r²SCAN predicts that hexagonal SmCuPb (P6_3mc) has an average partial charge on samarium by Bader partitioning of 1.47 e, an average partial charge on copper by Bader partitioning of -0.50 e and an average partial charge on lead by Bader partitioning of -0.97 e.